vacuum-separated HfO$_{2}$ (100) slab containing 8 cation planes and constructed from the tetragonal structure (space group P42/nmc), indexed with a = 3.6 Å, b = 3.6 Å, c = 5.2 Å, clean slab biaxially strained by -3% by r2SCAN+rVV10 (remark: not checked against measurements) => total energy of the uncleaved crystal at matching strain relative to that of undeformed monoclinic bulk (space group P21/c) 194.4 meV per cation